Q: What does r²SCAN give for NiGe3P4 (P-43m, cubic)?
A: The formation energy is -0.2 eV per atom.

Task: estimate the r²SCAN result for CaLaH4F (R3m, rhombohedral).
Answer: formation energy -1.4 eV per atom

Q: What does vdW-DF3-opt2 give for BaTh2C6 (C2/m, monoclinic)?
A: The formation energy is -0.2 eV per atom.

Q: What does r²SCAN give for TiTaH7As4O18 (P1, triclinic)?
A: The formation energy is -1.6 eV per atom.